Calculated properties

According to r2SCAN+rVV10, amorphous Si75Ca25 oxynitride with 51% N (remark: a learned potential made the glass) has a harmonic vibrational heat capacity per unit mass at 100 K of 0.234 J/(g K), a harmonic vibrational heat capacity per unit mass at 150 K of 0.383 J/(g K), a harmonic vibrational heat capacity per unit mass at 200 K of 0.510 J/(g K), a harmonic vibrational heat capacity per unit mass at 250 K of 0.617 J/(g K), a harmonic vibrational heat capacity per unit mass at 300 K of 0.705 J/(g K) and a harmonic vibrational heat capacity per unit mass at 400 K of 0.836 J/(g K). According to r2SCAN, a-N₂₀Si₂₉Zr₅₁ (remark: a learned potential made the glass) has a harmonic vibrational heat capacity per unit mass at 500 K of 0.410 J/(g K) and a harmonic vibrational heat capacity per unit mass at 600 K of 0.417 J/(g K). According to r2SCAN+rVV10, a-Sn₀.₅Ge₀.₃Zn₀.₂O₁.₈ (remark: a learned potential made the glass) has a harmonic vibrational heat capacity per unit mass at 500 K of 0.502 J/(g K) and a harmonic vibrational heat capacity per unit mass at 600 K of 0.520 J/(g K). According to r2SCAN+rVV10, amorphous Ge39Se61 (remark: a learned potential made the glass) has a harmonic vibrational heat capacity per unit mass at 500 K of 0.319 J/(g K) and a harmonic vibrational heat capacity per unit mass at 600 K of 0.321 J/(g K). At the r2SCAN+rVV10 level, a-Si–N–H (48 at.% Si, 47 at.% N and 5 at.% H, 2.860 g/cc) (remark: a learned potential made the glass) shows a harmonic vibrational heat capacity per unit mass at 100 K of 0.176 J/(g K), a harmonic vibrational heat capacity per unit mass at 150 K of 0.335 J/(g K), a harmonic vibrational heat capacity per unit mass at 200 K of 0.481 J/(g K), a harmonic vibrational heat capacity per unit mass at 250 K of 0.607 J/(g K), a harmonic vibrational heat capacity per unit mass at 300 K of 0.712 J/(g K) and a harmonic vibrational heat capacity per unit mass at 400 K of 0.866 J/(g K). At the r2SCAN+rVV10 level, non-crystalline HfO₂–Al₂O₃–ZrO₂ (66.7 mol% HfO₂, 11.1 mol% Al₂O₃, 22.2 mol% ZrO₂) (remark: a learned potential made the glass) shows a harmonic vibrational heat capacity per unit mass at 100 K of 0.129 J/(g K), a harmonic vibrational heat capacity per unit mass at 150 K of 0.199 J/(g K), a harmonic vibrational heat capacity per unit mass at 200 K of 0.256 J/(g K), a harmonic vibrational heat capacity per unit mass at 250 K of 0.299 J/(g K), a harmonic vibrational heat capacity per unit mass at 300 K of 0.331 J/(g K) and a harmonic vibrational heat capacity per unit mass at 400 K of 0.373 J/(g K). According to r2SCAN+rVV10, amorphous Hf42Ti31Ta27 oxide (remark: a learned potential made the glass) has a harmonic vibrational heat capacity per unit mass at 100 K of 0.135 J/(g K), a harmonic vibrational heat capacity per unit mass at 150 K of 0.205 J/(g K), a harmonic vibrational heat capacity per unit mass at 200 K of 0.261 J/(g K), a harmonic vibrational heat capacity per unit mass at 250 K of 0.304 J/(g K), a harmonic vibrational heat capacity per unit mass at 300 K of 0.335 J/(g K) and a harmonic vibrational heat capacity per unit mass at 400 K of 0.376 J/(g K). At the r2SCAN level, B₁₃Fe₈₇ metallic glass (remark: a learned potential made the glass) shows a harmonic vibrational heat capacity per unit mass at 100 K of 0.236 J/(g K), a harmonic vibrational heat capacity per unit mass at 150 K of 0.332 J/(g K), a harmonic vibrational heat capacity per unit mass at 200 K of 0.386 J/(g K), a harmonic vibrational heat capacity per unit mass at 250 K of 0.419 J/(g K), a harmonic vibrational heat capacity per unit mass at 300 K of 0.440 J/(g K) and a harmonic vibrational heat capacity per unit mass at 400 K of 0.464 J/(g K). According to r2SCAN+rVV10, a-As₉Ge₄₃Se₂₃Te₂₅ (remark: a learned potential made the glass) has a harmonic vibrational heat capacity per unit mass at 500 K of 0.279 J/(g K) and a harmonic vibrational heat capacity per unit mass at 600 K of 0.280 J/(g K). According to r2SCAN+rVV10, amorphous Si92Ca8 oxide (remark: a learned potential made the glass) has a harmonic vibrational heat capacity per unit mass at 500 K of 0.959 J/(g K) and a harmonic vibrational heat capacity per unit mass at 600 K of 1.02 J/(g K). According to r2SCAN+rVV10, a-Ca₀.₃₆B₀.₃₅Al₀.₂₉O₁.₃₂ (remark: a learned potential made the glass) has a harmonic vibrational heat capacity per unit mass at 500 K of 0.993 J/(g K) and a harmonic vibrational heat capacity per unit mass at 600 K of 1.05 J/(g K). According to r2SCAN+rVV10, a-Hf₀.₄Ta₀.₂₃Te₀.₃₇O₂.₁₁₅ (remark: a learned potential made the glass) has a harmonic vibrational heat capacity per unit mass at 100 K of 0.138 J/(g K), a harmonic vibrational heat capacity per unit mass at 150 K of 0.199 J/(g K), a harmonic vibrational heat capacity per unit mass at 200 K of 0.244 J/(g K), a harmonic vibrational heat capacity per unit mass at 250 K of 0.279 J/(g K), a harmonic vibrational heat capacity per unit mass at 300 K of 0.305 J/(g K) and a harmonic vibrational heat capacity per unit mass at 400 K of 0.338 J/(g K). At the r2SCAN+rVV10 level, a-In₀.₅₆Zn₀.₂₈Al₀.₁₆O₁.₃₆ (remark: a learned potential made the glass) shows a harmonic vibrational heat capacity per unit mass at 100 K of 0.187 J/(g K), a harmonic vibrational heat capacity per unit mass at 150 K of 0.272 J/(g K), a harmonic vibrational heat capacity per unit mass at 200 K of 0.337 J/(g K), a harmonic vibrational heat capacity per unit mass at 250 K of 0.385 J/(g K), a harmonic vibrational heat capacity per unit mass at 300 K of 0.420 J/(g K) and a harmonic vibrational heat capacity per unit mass at 400 K of 0.464 J/(g K). At the r2SCAN+rVV10 level, a-C₀.₈₉Si₀.₁₁ (3.146 g/cc) (remark: a learned potential made the glass) shows a harmonic vibrational heat capacity per unit mass at 500 K of 1.15 J/(g K) and a harmonic vibrational heat capacity per unit mass at 600 K of 1.30 J/(g K). At the r2SCAN+rVV10 level, a-Se₀.₆Ge₀.₃P₀.₁ (remark: a learned potential made the glass) shows a harmonic vibrational heat capacity per unit mass at 500 K of 0.336 J/(g K) and a harmonic vibrational heat capacity per unit mass at 600 K of 0.339 J/(g K). According to r2SCAN+rVV10, a-C₀.₄₆N₀.₃Si₀.₂₄ (2.791 g/cc) (remark: a learned potential made the glass) has a harmonic vibrational heat capacity per unit mass at 100 K of 0.142 J/(g K), a harmonic vibrational heat capacity per unit mass at 150 K of 0.292 J/(g K), a harmonic vibrational heat capacity per unit mass at 200 K of 0.444 J/(g K), a harmonic vibrational heat capacity per unit mass at 250 K of 0.586 J/(g K), a harmonic vibrational heat capacity per unit mass at 300 K of 0.711 J/(g K) and a harmonic vibrational heat capacity per unit mass at 400 K of 0.913 J/(g K). At the r2SCAN level, amorphous W64Si36 (remark: a learned potential made the glass) shows a harmonic vibrational heat capacity per unit mass at 500 K of 0.188 J/(g K) and a harmonic vibrational heat capacity per unit mass at 600 K of 0.190 J/(g K). According to r2SCAN+rVV10, a-Zn₀.₇₄Si₀.₁₄In₀.₁₂O₁.₂ (remark: a learned potential made the glass) has a harmonic vibrational heat capacity per unit mass at 500 K of 0.575 J/(g K) and a harmonic vibrational heat capacity per unit mass at 600 K of 0.594 J/(g K). At the r2SCAN+rVV10 level, a-SiBCaYOxNy (Si:B:Ca:Y = 53:22:18:7, O:N = 70:30) (remark: a learned potential made the glass) shows a harmonic vibrational heat capacity per unit mass at 500 K of 0.907 J/(g K) and a harmonic vibrational heat capacity per unit mass at 600 K of 0.965 J/(g K). At the r2SCAN+rVV10 level, a-Ti₀.₇₃Pb₀.₂₇O₁.₇₃ (remark: a learned potential made the glass) shows a harmonic vibrational heat capacity per unit mass at 100 K of 0.186 J/(g K), a harmonic vibrational heat capacity per unit mass at 150 K of 0.275 J/(g K), a harmonic vibrational heat capacity per unit mass at 200 K of 0.345 J/(g K), a harmonic vibrational heat capacity per unit mass at 250 K of 0.397 J/(g K), a harmonic vibrational heat capacity per unit mass at 300 K of 0.435 J/(g K) and a harmonic vibrational heat capacity per unit mass at 400 K of 0.484 J/(g K). According to r2SCAN+rVV10, a-As₄₆Se₅₄ (remark: a learned potential made the glass) has a harmonic vibrational heat capacity per unit mass at 500 K of 0.317 J/(g K) and a harmonic vibrational heat capacity per unit mass at 600 K of 0.319 J/(g K). At the r2SCAN level, B₁₂Co₇₂Ta₁₆ metallic glass (remark: a learned potential made the glass) shows a harmonic vibrational heat capacity per unit mass at 500 K of 0.328 J/(g K) and a harmonic vibrational heat capacity per unit mass at 600 K of 0.332 J/(g K). According to r2SCAN+rVV10, amorphous Nb35Ta24Ti16Te25 oxide (remark: a learned potential made the glass) has a harmonic vibrational heat capacity per unit mass at 100 K of 0.173 J/(g K), a harmonic vibrational heat capacity per unit mass at 150 K of 0.255 J/(g K), a harmonic vibrational heat capacity per unit mass at 200 K of 0.319 J/(g K), a harmonic vibrational heat capacity per unit mass at 250 K of 0.367 J/(g K), a harmonic vibrational heat capacity per unit mass at 300 K of 0.402 J/(g K) and a harmonic vibrational heat capacity per unit mass at 400 K of 0.449 J/(g K). According to r2SCAN+rVV10, a-SiMgOxNy (Si:Mg = 69:31, O:N = 50:50) (remark: a learned potential made the glass) has a harmonic vibrational heat capacity per unit mass at 100 K of 0.223 J/(g K), a harmonic vibrational heat capacity per unit mass at 150 K of 0.389 J/(g K), a harmonic vibrational heat capacity per unit mass at 200 K of 0.534 J/(g K), a harmonic vibrational heat capacity per unit mass at 250 K of 0.655 J/(g K), a harmonic vibrational heat capacity per unit mass at 300 K of 0.755 J/(g K) and a harmonic vibrational heat capacity per unit mass at 400 K of 0.900 J/(g K). According to r2SCAN+rVV10, amorphous Si53Mg39B8 oxynitride with 27% N (remark: a learned potential made the glass) has a harmonic vibrational heat capacity per unit mass at 100 K of 0.254 J/(g K), a harmonic vibrational heat capacity per unit mass at 150 K of 0.427 J/(g K), a harmonic vibrational heat capacity per unit mass at 200 K of 0.573 J/(g K), a harmonic vibrational heat capacity per unit mass at 250 K of 0.693 J/(g K), a harmonic vibrational heat capacity per unit mass at 300 K of 0.791 J/(g K) and a harmonic vibrational heat capacity per unit mass at 400 K of 0.933 J/(g K). At the r2SCAN+rVV10 level, amorphous Ta72Ga17Hf11 oxide (remark: a learned potential made the glass) shows a harmonic vibrational heat capacity per unit mass at 500 K of 0.362 J/(g K) and a harmonic vibrational heat capacity per unit mass at 600 K of 0.375 J/(g K). According to r2SCAN+rVV10, a-Zr₀.₇Pb₀.₃O₁.₇ (remark: a learned potential made the glass) has a harmonic vibrational heat capacity per unit mass at 100 K of 0.158 J/(g K), a harmonic vibrational heat capacity per unit mass at 150 K of 0.230 J/(g K), a harmonic vibrational heat capacity per unit mass at 200 K of 0.284 J/(g K), a harmonic vibrational heat capacity per unit mass at 250 K of 0.322 J/(g K), a harmonic vibrational heat capacity per unit mass at 300 K of 0.349 J/(g K) and a harmonic vibrational heat capacity per unit mass at 400 K of 0.382 J/(g K). According to r2SCAN+rVV10, a-Ta₀.₅₉Bi₀.₄₁O₂.₀₉ (remark: a learned potential made the glass) has a harmonic vibrational heat capacity per unit mass at 500 K of 0.306 J/(g K) and a harmonic vibrational heat capacity per unit mass at 600 K of 0.316 J/(g K). At the r2SCAN+rVV10 level, a-In₀.₅₁Si₀.₂₇Ge₀.₂₂O₁.₇₄₅ (remark: a learned potential made the glass) shows a harmonic vibrational heat capacity per unit mass at 500 K of 0.536 J/(g K) and a harmonic vibrational heat capacity per unit mass at 600 K of 0.559 J/(g K). According to r2SCAN, amorphous Mo80Si20 (remark: a learned potential made the glass) has a harmonic vibrational heat capacity per unit mass at 500 K of 0.293 J/(g K) and a harmonic vibrational heat capacity per unit mass at 600 K of 0.296 J/(g K). According to r2SCAN, B₂₂C₆Fe₆₇Ta₅ metallic glass (remark: a learned potential made the glass) has a harmonic vibrational heat capacity per unit mass at 500 K of 0.467 J/(g K) and a harmonic vibrational heat capacity per unit mass at 600 K of 0.477 J/(g K). At the r2SCAN+rVV10 level, amorphous Si50Al37Mg13 oxide (remark: a learned potential made the glass) shows a harmonic vibrational heat capacity per unit mass at 500 K of 0.998 J/(g K) and a harmonic vibrational heat capacity per unit mass at 600 K of 1.06 J/(g K).